Crystal  Space group  System  Method  Theoretical band gap [eV]
BaIrPdO6  P312, #149  -2.4% biaxial strain parallel to (0001)  PBEsol  0.00
BaCdAu2Zn  F222, #22  -  r2SCAN  0.00